DFT results

Crystal, Space group, System, Method, Remark, Result
a-InGaZnO4 obtained at a quenching rate of 3 K ps⁻¹, -, "O atom (neighbours Ga at 1.81 Å (which has 5 O), Ga at 1.83 Å (3 O), In at 2.17 Å (5 O); 3.46 Å from the defect) at an O vacancy holding one H (charge -1; as H on metal; the missing O was bonded to 3 Ga; nearest metals Ga at 1.7 Å, Ga at 2.0 Å, Ga at 2.2 Å, Ga at 3.0 Å and Zn at 3.3 Å)", LAK ΔSCF on r²SCAN geometries, "not checked against measurements; a learned potential made the glass; metals trap two of the electrons, and in HSE06 such forms are almost never as stable as charge +1; without the cell's charged background, about 0.2 eV higher per unit of positive charge", O 1s binding energy relative to the average for oxygen in the defect-free film -0.17 eV
a-Ga-Zn-O (cation ratio Ga:Zn = 1:5), -, "O atom (neighbours Ga at 1.92 Å (which has 4 O), Zn at 1.97 Å (4 O), Zn at 2.05 Å (4 O), Zn at 2.13 Å (3 O); 2.51 Å from the defect) at an O vacancy holding one H (charge -1; as H on metal; the missing O was bonded to 1 Ga and 3 Zn; nearest metals Ga at 1.6 Å, Zn at 1.8 Å, Zn at 2.1 Å, Zn at 2.7 Å and Ga at 3.2 Å)", LAK ΔSCF on r²SCAN geometries, "not checked against measurements; a learned potential made the glass; metals trap two of the electrons, and in HSE06 such forms are almost never as stable as charge +1; without the cell's charged background, about 0.2 eV higher per unit of positive charge", O 1s binding energy relative to the average for oxygen in the defect-free film 0.27 eV
a-In-Ga-O (cation ratio In:Ga = 1:5), -, "O atom (of a hydroxyl; neighbours Ga at 1.95 Å (which has 4 O), In at 2.23 Å (6 O); H at 0.982 Å; 0.98 Å from the defect) at an O vacancy holding two H (charge +2; as one H on metal and a hydroxyl; the missing O was bonded to 1 In and 2 Ga; nearest metals Ga at 1.8 Å, Ga at 1.9 Å, In at 2.3 Å, Ga at 3.1 Å and Ga at 3.3 Å)", HSE06 ΔSCF on r²SCAN geometries, "a learned potential made the glass; without the cell's charged background, about 0.2 eV higher per unit of positive charge", O 1s binding energy relative to the average for oxygen in the defect-free film 1.17 eV
amorphous ZrO2 on an amorphous Al2O3 substrate, -, O atom (bonded to 1 Al at 1.86 Å and 2 Zr at 2.09 to 2.14 Å; 2.3 Å from the defect's centre; 0.1 Å into the amorphous ZrO2 from the interface) at an O vacancy (charge +2; 1.8 Å into the amorphous ZrO2 from the interface) in a stack, PBEsol ΔSCF on HSE06 geometries, atoms' shifts narrowly missed their lab check; one small model of the interface; includes a wider rearrangement of the stack, O 1s chemical shift from the average binding energy in the bulk-like region of the amorphous ZrO2 in the absence of the defect 0.87 eV; initial-state part of ΔEB(O 1s) w.r.t. the mean EB of interior sites in amorphous ZrO2 with the defect absent 0.56 eV; core-hole screening part of the oxygen 1s XPS peak shift from the mean position inside the defect-free amorphous ZrO2 layer 0.31 eV
a-In–Ga–Zn–O with cation ratio In:Ga:Zn = 2:1:2, -, O atom (of those within 4 Å) whose 1s level changes most at an O vacancy holding one H (charge +1), r²SCAN ΔSCF, "not checked against measurements; a learned potential made the glass; without the cell's charged background, about 0.2 eV higher per unit of positive charge; some sites include a lasting rearrangement of the glass", "ΔEB(O 1s) relative to the O average in the defect-free film (mean of 21 sites) 0.11 eV; minimum ΔEB(O 1s) over 21 sites, referenced to the mean for O in the defect-free film -0.48 eV; O 1s core-level binding energy shift relative to the O average in the defect-free film (maximum over 21 sites) 0.88 eV"
2×1-reconstructed Si(100) slab with both atoms of every dimer singly Cl-terminated, -, "O atom (in C4H11O3P; bonded to H and P; donating an H bond to Cl; one of 2 alike) of reacted BuPO3H2 (bonded to the surface, from which Cl came loose), adsorbed at an areal density of 0.42/nm²", PBEsol ΔSCF on r²SCAN+rVV10 geometries, not checked against measurements; other products may be lower, core-level O 1s binding-energy shift (relative to O bonded to H and P in gaseous BuPO3H2) -0.57 eV
a-In–Ga–Zn–O with cation ratio In:Ga:Zn = 3:2:1, -, "O atom (of a hydroxyl; neighbours In at 2.20 Å (which has 6 O), In at 2.21 Å (5 O); H at 1.002 Å; 1.0 Å from the defect) at interstitial H (charge +1; as a hydroxyl; nearest metals In at 2.4 Å, In at 2.6 Å, Ga at 3.0 Å, In at 3.1 Å and In at 3.3 Å)", r²SCAN ΔSCF, "a learned potential made the glass; without the cell's charged background, about 0.2 eV higher per unit of positive charge", O 1s binding energy relative to the average for oxygen in the defect-free film 0.90 eV
HfO2 on Si(001), -, O atom (bonded to 1 B at 1.36 Å and 1 Si at 1.70 Å with an angle of 135°; bonded to the added B; 0.2 Å into the Si from the interface) at a Si dangling bond (backed by two Si and one O) with B in place of the Si (charge 0; 0.9 Å into the Si from the interface) in a stack, r²SCAN ΔSCF on HSE06 geometries, atoms' shifts narrowly missed their lab check; one small model of the interface; includes this model's interface dipole, O 1s chemical shift from the average binding energy in the bulk-like region of the amorphous HfO2 in the absence of the defect 1.40 eV
monoclinic HfO2, "P21/c, No. 14", "complex of an interstitial lithium atom and a substitutional yttrium impurity at the hafnium site, charge 0, atom: O with 1 Li at 1.97 Å, 3 Hf at 2.17 to 2.27 Å and 1 Y at 2.38 Å, 2.0 Å from the defect", PBEsol ΔSCF on r²SCAN geometries, such values missed their lab check, O 1s binding energy shift with respect to the corresponding site in the pristine bulk -0.08 eV; O 1s core-level shift with respect to the site-averaged pristine bulk value 0.15 eV
ZrSiO4, I41/amd, "F on O's site next to a vacancy of Zr, charge -3, atom: O with 1 Si at 1.59 Å and 1 Zr at 2.06 Å, 2.2 Å from the defect", HSE06 ΔSCF on r²SCAN geometries, such values missed their lab check, change in oxygen 1s binding energy from its perfect-crystal value -2.07 eV
amorphous Ga-Zn oxide (Ga:Zn = 5:1), -, O atom (of those within 4 Å) whose 1s level changes most at an O vacancy holding two H (charge 0), LAK ΔSCF on r²SCAN geometries, not checked against measurements; a learned potential made the glass; some sites include a lasting rearrangement of the glass, "ΔEB(O 1s) relative to the O average in the defect-free film (mean of 8 sites) 0.09 eV; minimum ΔEB(O 1s) over 8 sites, referenced to the mean for O in the defect-free film -0.63 eV; O 1s core-level binding energy shift relative to the O average in the defect-free film (maximum over 8 sites) 1.05 eV; 1σ width of the O 1s core-level shift (CLS) distribution for 8 sites 0.57 eV"
model 2 of the amorphous SiO2/amorphous InGaZnO4 heterostructure, -, O atom (bonded to 2 Si at 1.61 to 1.62 Å with an angle of 138°; 3.1 Å from the defect's centre; 2.3 Å into the amorphous SiO2 from the interface) at an O vacancy with added F (charge +1; 0.5 Å into the amorphous SiO2 from the interface) in a stack, HSE06 ΔSCF, atoms' shifts narrowly missed their lab check; one small model of the interface; includes a wider rearrangement of the stack, change in the same atom's O 1s binding energy on introducing the defect -0.44 eV
amorphous HfO2 on an amorphous InGaZn4O7 substrate, -, "O atom (bonded to 1 H at 0.99 Å, 1 Zn at 2.05 Å and 1 In at 2.15 Å; bonded to the added H; 3.4 Å into the amorphous InGaZn4O7 from the interface) at an O vacancy with added NH (charge +6; 1.6 Å into the amorphous InGaZn4O7 from the interface) in a stack", r²SCAN ΔSCF on HSE06 geometries, atoms' shifts narrowly missed their lab check; one small model of the interface; includes a wider rearrangement of the stack; an unsure alignment; atoms move off their sites; the passivant doesn't stay bonded at the defect, change in the same atom's O 1s binding energy on introducing the defect 1.26 eV
uncovered (110) face of molybdenum, -, "O atom (bonded to C and Ti, and to 2 Mo of the surface) of intact adsorbed Ti(OiPr)4, adsorbed at an areal density of 0.65/nm²", r²SCAN ΔSCF on r²SCAN+rVV10 geometries, not checked against measurements, "core-level O 1s binding-energy shift (relative to O bonded to C and Ti in gaseous Ti(OiPr)4, after adding the adsorbate-free surface's work function) 0.34 eV; initial-state part of the O 1s shift (relative to O bonded to C and Ti in gaseous Ti(OiPr)4, after adding the adsorbate-free surface's work function) 2.68 eV; final-state (screening) part of the O 1s shift (relative to O bonded to C and Ti in gaseous Ti(OiPr)4, after adding the adsorbate-free surface's work function) -2.34 eV"
"hydroxylated rutile SnO2(110) (OH_t 4.7 nm⁻², OH_br 4.7 nm⁻²)", -, "O atom (in HO2; bonded to H and O; accepting an H bond from O, donating an H bond to O) of the adsorbed product of the step OH* + H2O2 → OOH* + H2O, adsorbed at an areal density of 0.78/nm²", r²SCAN ΔSCF on r²SCAN+rVV10 geometries, not checked against measurements; the product may have lower forms, O 1s binding energy shift relative to the O atom bonded to H and O in gas-phase H2O2 -2.39 eV; initial-state O 1s core-level shift vs. O bonded to H and O in gas-phase H2O2 0.07 eV; final-state (screening) part of the O 1s shift relative to O bonded to H and O in gaseous H2O2 -2.46 eV
non-crystalline In2O3, -, "O atom (neighbours In at 2.07 Å (which has 5 O), In at 2.19 Å (5 O), In at 2.24 Å (5 O), In at 2.46 Å (6 O); 2.88 Å from the defect) at an O vacancy holding one H (charge +1; as H on metal; the missing O was bonded to 4 In; nearest metals In at 2.2 Å, In at 2.3 Å, In at 2.3 Å, In at 2.6 Å and In at 3.9 Å)", HSE06 ΔSCF on r²SCAN geometries, "not checked against measurements; a learned potential made the glass; without the cell's charged background, about 0.2 eV higher per unit of positive charge", O 1s binding energy relative to the average for oxygen in the defect-free film 0.33 eV
a-In-Ga-O (cation ratio In:Ga = 1:1), -, "O atom (of a hydroxyl; neighbours Ga at 1.99 Å (which has 5 O), In at 2.29 Å (6 O); H at 0.971 Å; 0.97 Å from the defect) at interstitial H (charge -1; as a hydroxyl; nearest metals Ga at 2.4 Å, In at 2.5 Å, In at 2.6 Å, Ga at 3.1 Å and In at 3.2 Å)", HSE06 ΔSCF on r²SCAN geometries, "a learned potential made the glass; metals trap two of the electrons, and in HSE06 such forms are almost never as stable as charge +1; includes a lasting rearrangement of the glass; without the cell's charged background, about 0.2 eV higher per unit of positive charge", O 1s binding energy relative to the average for oxygen in the defect-free film 0.61 eV
o-Hf0.5Zr0.5O2(100)/a-Al2O3 heterostructure, -, "O atom (bonded to 2 Al at 1.84 to 2.14 Å, 1 Hf at 2.22 Å and 1 Zr at 2.32 Å; 2.2 Å from the defect's centre; 0.1 Å into the amorphous Al2O3 from the interface) at an O vacancy (charge +2; at the interface) in a stack", HSE06 ΔSCF, atoms' shifts narrowly missed their lab check; one small model of the interface; the alloy is an ordered stand-in, change in the same atom's O 1s binding energy on introducing the defect 0.69 eV
amorphous In-Ga-Zn oxide (In:Ga:Zn = 4:1:1), -, "O atom (neighbours In at 2.03 Å (which has 5 O), In at 2.12 Å (5 O), In at 2.16 Å (5 O); 2.71 Å from the defect) at an O vacancy holding one H (charge +1; as H on metal; the missing O was bonded to 3 In; nearest metals In at 2.1 Å, In at 2.3 Å, In at 2.5 Å, In at 3.1 Å and In at 3.2 Å)", r²SCAN ΔSCF, "not checked against measurements; a learned potential made the glass; without the cell's charged background, about 0.2 eV higher per unit of positive charge", O 1s binding energy relative to the average for oxygen in the defect-free film -0.48 eV
a-In–Ga–Zn–O with cation ratio In:Ga:Zn = 5:1:6, -, "O atom (of a hydroxyl; neighbours Zn at 1.98 Å (which has 4 O), Zn at 2.15 Å (4 O), In at 2.16 Å (5 O); H at 0.979 Å; 0.98 Å from the defect) at interstitial H (charge -1; as a hydroxyl; nearest metals Zn at 2.3 Å, Zn at 2.4 Å, Zn at 2.5 Å, In at 2.9 Å and Zn at 2.9 Å)", HSE06 ΔSCF on r²SCAN geometries, "a learned potential made the glass; it may ionize in a larger cell; metals trap two of the electrons, and in HSE06 such forms are almost never as stable as charge +1; includes a lasting rearrangement of the glass; without the cell's charged background, about 0.2 eV higher per unit of positive charge", O 1s binding energy relative to the average for oxygen in the defect-free film 1.19 eV
4H-SiC(0001) with an overlayer of Al2O3, -, O atom (bonded to 4 Al at 1.86 to 2.18 Å; 4.3 Å from the defect's centre; 3.1 Å into the amorphous Al2O3 from the interface at the Si face (0001) of 4H-SiC) at an O vacancy (charge 0; 5.3 Å into the amorphous Al2O3 from the interface at the C face (000-1) of 4H-SiC) in a stack, PBEsol ΔSCF on HSE06 geometries, atoms' shifts narrowly missed their lab check; one small model of the interface, O 1s chemical shift from the average binding energy in the bulk-like region of the amorphous Al2O3 in the absence of the defect -0.34 eV; initial-state part of ΔEB(O 1s) w.r.t. the mean EB of interior sites in amorphous Al2O3 with the defect absent 0.05 eV; core-hole screening part of the oxygen 1s XPS peak shift from the mean position inside the defect-free amorphous Al2O3 layer -0.39 eV
amorphous In-Ga-Zn oxide (In:Ga:Zn = 3:1:2), -, "O atom (neighbours Ga at 1.83 Å (which has 4 O), Ga at 1.96 Å (4 O), In at 2.16 Å (4 O); 2.37 Å from the defect) at interstitial H (charge -1; as H on metal; nearest metals Ga at 1.7 Å, In at 1.9 Å, In at 2.3 Å, Zn at 3.2 Å and Ga at 3.5 Å)", HSE06 ΔSCF on r²SCAN geometries, "not checked against measurements; a learned potential made the glass; usually not the lowest form at this charge; without the cell's charged background, about 0.2 eV higher per unit of positive charge", O 1s binding energy relative to the average for oxygen in the defect-free film 0.32 eV
a-In–Ga–Zn–O with cation ratio In:Ga:Zn = 1:2:1, -, "O atom (neighbours Ga at 1.83 Å (which has 4 O), Zn at 1.97 Å (5 O), In at 2.05 Å (5 O); 3.6 Å from the defect) at an O vacancy (charge 0; the missing O was bonded to 2 Ga and 2 Zn; nearest metals Ga at 1.3 Å, Zn at 1.8 Å, Zn at 2.0 Å, Ga at 2.4 Å and Ga at 3.2 Å)", r²SCAN ΔSCF, not checked against measurements; a learned potential made the glass; includes a lasting rearrangement of the glass, O 1s binding energy relative to the average for oxygen in the defect-free film 0.19 eV
ordered Hf0.5Zr0.5O2, "Pc, No. 7", "complex of a substitutional tungsten impurity at the hafnium site and a substitutional strontium impurity at the hafnium site, polar orthorhombic phase, Hf and Zr in alternate (001) planes, charge 0, atom: O with 1 W at 1.79 Å, 1 Zr at 2.32 Å and 1 Sr at 2.48 Å, 1.8 Å from the defect", r²SCAN ΔSCF, such values missed their lab check, O 1s binding energy shift with respect to the corresponding site in the pristine bulk 1.04 eV; O 1s core-level shift with respect to the site-averaged pristine bulk value 0.82 eV; initial-state O 1s binding-energy shift with respect to the corresponding site in the pristine crystal 1.44 eV; final-state contribution to the O 1s core-level shift relative to the same site in the perfect crystal -0.40 eV
uncovered (111) face of platinum, -, "O atom (bonded to Mo, and to Pt of the surface) of intact adsorbed MoO2Cl2, adsorbed at an areal density of 0.94/nm²", r²SCAN ΔSCF on r²SCAN+rVV10 geometries, "not checked against measurements; partly dissociated, with a bond stretched by over 18%", "BE(O 1s) + Φ(adsorbate-free surface) − BE(O 1s, O bonded to Mo in MoO2Cl2 gas) -2.83 eV; O 1s BE shift, initial-state part (adsorbate-free surface WF added, reference: O bonded to Mo in gas-phase MoO2Cl2) 0.23 eV; electronic relaxation part of the work-function-corrected oxygen 1s XPS shift vs. O attached to Mo in MoO2Cl2 vapour (Φ of the adsorbate-free surface added) -3.06 eV"
β-Si3N4(0001) with 6.0 NH2 and 6.0 NH per nm², -, "O atom (in a molecule with no bond to the surface; bonded to C; accepting an H bond from N) of intact adsorbed tBuCOOH, coverage 0.67 per nm²", HSE06 ΔSCF on r²SCAN+rVV10 geometries, not checked against measurements, core-level O 1s binding-energy shift (relative to O bonded to C in gaseous tBuCOOH) -2.23 eV
HfSiO4, "I41/amd, No. 141", "complex of a substitutional titanium impurity at the hafnium site and a substitutional boron impurity at the silicon site, charge -1, atom: O with 1 B at 1.52 Å, 1 Ti at 2.00 Å and 1 Hf at 2.15 Å, 1.5 Å from the defect", HSE06 ΔSCF on r²SCAN geometries, such values missed their lab check, change in oxygen 1s binding energy from its perfect-crystal value -0.82 eV
"hydroxylated α-Al2O3(0001), with 15.3 bridging OH per nm²", -, "O atom (in C4H10O2Si; bonded to C and Si; accepting an H bond from O; one of 2 alike) of the adsorbed product of the step O-H* + O-Si(OEt)3* → (O)2Si(OEt)2* + EtOH (earlier: Si(OEt)4 binds at O-H and loses OEt as EtOH), coverage 0.73 per nm²", r²SCAN ΔSCF on r²SCAN+rVV10 geometries, not checked against measurements; the product may have lower forms, O 1s BE shift from O bonded to C and Si in TEOS vapor -0.91 eV; initial-state part of the O 1s shift (relative to O bonded to C and Si in gaseous Si(OEt)4) -0.08 eV; final-state (screening) part of the O 1s shift (relative to O bonded to C and Si in gaseous Si(OEt)4) -0.83 eV
a-Ga-Zn-O (cation ratio Ga:Zn = 2:1), -, "O atom (neighbours Ga at 1.85 Å (which has 4 O), Zn at 1.91 Å (5 O), Zn at 1.96 Å (4 O); 2.95 Å from the defect) at interstitial H (charge -1; as H on metal; nearest metals Ga at 1.7 Å, Zn at 1.8 Å, Ga at 2.2 Å, Zn at 3.0 Å and Ga at 3.1 Å)", r²SCAN ΔSCF, "not checked against measurements; a learned potential made the glass; usually not the lowest form at this charge; without the cell's charged background, about 0.2 eV higher per unit of positive charge", O 1s binding energy relative to the average for oxygen in the defect-free film -0.73 eV
bixbyite Sc2O3, -, "complex of an interstitial hydrogen atom and a scandium vacancy defect, charge 0, on the Sc site with 6 O at 2.08 to 2.16 Å, atom: O with 1 O at 1.51 Å and 3 Sc at 2.17 to 2.31 Å, 4.3 Å from the defect", HSE06 ΔSCF on r²SCAN geometries, such values missed their lab check, change in oxygen 1s binding energy from its perfect-crystal value 3.06 eV
a-In–Ga–Zn–O with cation ratio In:Ga:Zn = 1:3:2, -, O atom (of those within 4 Å) whose 1s level changes most at interstitial H (charge -1), LAK ΔSCF on r²SCAN geometries, "not checked against measurements; a learned potential made the glass; without the cell's charged background, about 0.2 eV higher per unit of positive charge; some sites aren't minima in HSE06; some sites include a lasting rearrangement of the glass; most sites probably have a lower form", "site-averaged O 1s CLS in 1 In + 1 Ga + 1 Zn coordination (6 sites, site BE minus mean O BE in the defect-free film) -0.74 eV; site-averaged O 1s CLS in 1 In + 1 Ga + 2 Zn coordination (4 sites, site BE minus mean O BE in the defect-free film) -0.50 eV"
"SiO2(101) (α-cristobalite, OSiMe3: 2.4 nm⁻², OH: 2.4 nm⁻²)", -, "O atom (in a molecule with no bond to the surface; bonded to H and C; accepting an H bond from O, donating an H bond to O) of intact adsorbed BuOH, adsorbed at an areal density of 0.61/nm²", HSE06 ΔSCF on r²SCAN+rVV10 geometries, not checked against measurements; one of several forms of this termination, core-level O 1s binding-energy shift (relative to O bonded to H and C in gaseous BuOH) -1.19 eV